First-principles data

Formula & Symmetry & Method & Remark & Result & experiment \\
\hline
tetragonal Sn$_2$Pb$_2$SSe$_3$ & P4mm & BEEF-vdW & - & computed minimum vertical band gap 0.453 eV & - \\
α-cristobalite germania & P4$_1$2$_1$2 & HSE06 & - & computed minimum vertical band gap 5.552 eV; harmonic average of the effective mass of holes over crystal directions 2.821 m_0 & GeO2 (rutile, P42/mnm): band gap = 4.68 eV \\
zinc-blende tin(II) telluride & - & OFR2 & doubtful: the gap is so narrow that the bands may be crossed or inverted & computed minimum vertical band gap 0.788 eV & SnTe (Fm-3m): band gap = 0.3 eV (0 K) \\
trigonal CaKSbCl$_6$ & P312 & B3PW91 & - & computed minimum vertical band gap 4.857 eV & - \\